DFT results

| crystal | space group | functional | remark | excess enthalpy over a mechanical mixture of P63mc GeS₂ and P63mc GeO₂ [meV atom⁻¹] |
|---|---|---|---|---|
| monoclinic Ge₄S₇O | Cm, #8 | rVV10 | doubtful: the cell and its end members may not have kept one structure | 65.35 |